Simulation summary

Within r2SCAN meta-GGA, Nb2Co3 (I4/mmm) (on the lattice of Nb2Ru3) is found to have a magnetization M of 1.0 μB per atom.
Hf3GaC2 (No. 194) was studied in PET-MAD-S 1.6 (machine-learned potential), where its incompressibility equals 162 GPa.
Within PBEsol+DMFT, CoNi (No. 129) is found to have a highest long-lived on-site d-electron moment in the paramagnetic (PM) phase of 0.861 Bohr magnetons, a highest instantaneous on-site magnetic moment of the d electrons of 1.631 Bohr magnetons and a quasiparticle mass enhancement 1/Z of 2.243.
Within DFT-LDA, TlPbI2Br (No. 47) is found to have a direction-averaged hole mass m_h (harmonic mean) of 0.360 m_e.
AgCrF5 (No. 71) (spin-paired calculation) was studied in GGA-PBEsol, where its a-axis lattice constant equals 3.716 angstrom, its length of lattice vector b equals 6.695 angstrom, its c lattice constant equals 8.156 angstrom, its calculated density equals 4.171 g/cm^3 and its average distance from each atom to its closest neighbor equals 1.885 angstrom.
Within SevenNet-0 (machine-learned potential), Be3Zn3Se4Te2 (No. 156) is found to have an average volume per atom of 22 Å^3/atom.
MgZnSiO4 (No. 8) was studied in MACE-MPA-0+D3(BJ) (machine-learned potential), where its formation energy per atom equals -2.4 eV/atom.
Within PET-OMat-S (machine-learned potential), TaRh2Co (No. 40) (remark: without LO-TO splitting) is found to have an ω_max(Γ) of 254 cm^-1.